First-principles data

## Ta₂K₃As₄O₁₂Cl (P3̄, No. 147)
r²SCAN results
bulk modulus: 25 GPa

## Pd3Se2 (R32)
r2SCAN+rVV10 results
bulk modulus: 105 GPa

## GeSBrCl (Pna2₁, No. 33)
r²SCAN results
bulk modulus: 6 GPa

## ZnZr₅Sb₃ (P6₃/mcm, No. 193)
r²SCAN results
bulk modulus: 122 GPa

## Ag₂As₂O₇ (Fd3̄m, No. 227)
r²SCAN results
bulk modulus: 202 GPa

## Ti₄ON (P3̄m1, No. 164)
r²SCAN results
bulk modulus: 196 GPa

## Rh₂Sc₅ (C2/c, No. 15)
r²SCAN results
bulk modulus: 83 GPa

## AgSr₂P (R3̄m, No. 166)
r²SCAN results
bulk modulus: 28 GPa

## GeNb₃S₆ (P6₃22, No. 182)
r2SCAN+rVV10 results
bulk modulus: 70 GPa

## Sn₅Se₈ (R3̄m, No. 166)
r2SCAN+rVV10 results
bulk modulus: 35 GPa

## beta-strontium orthosilicate (P2₁/c, No. 14)
r2SCAN+rVV10 results
bulk modulus: 95 GPa

## Y2PdSe (Cmcm)
r²SCAN results
bulk modulus: 85 GPa

## Rh₂S₃ (rhodium(III) sulfide) (Pbcn, No. 60)
r2SCAN+rVV10 results
bulk modulus: 167 GPa

## wurtzite beryllium sulfide
r²SCAN results
bulk modulus: 97 GPa
experiment: BeS (F-43m): bulk modulus 105 GPa

## Ga₂Si₂O₇ (P2₁/c, No. 14)
r²SCAN results
bulk modulus: 156 GPa

## Ni₂CaO₄ (Cmcm, No. 63)
r²SCAN results
bulk modulus: 183 GPa

## ordered Hf₀.₂₅Ti₀.₇₅ (P6₃/mmc, No. 194)
r²SCAN results
bulk modulus: 114 GPa

## Pr₂Br₅ (P2₁/m, No. 11)
r2SCAN+rVV10 results
bulk modulus: 29 GPa

## Sc₆B₈NF (R3m, No. 160)
r²SCAN results
bulk modulus: 159 GPa

## NbTi₂O₃ (P4/mmm, No. 123)
r²SCAN results
bulk modulus: 236 GPa

## Ti33N40 (P-1)
r²SCAN results
bulk modulus: 253 GPa

## LaGdUO6 (Imm2)
r²SCAN results
bulk modulus: 179 GPa

## Ba9Ca3La4Fe8O30 (P1)
r2SCAN+U results
bulk modulus: 99 GPa

## IrSiS (P2₁/c, No. 14)
r2SCAN+rVV10 results
bulk modulus: 187 GPa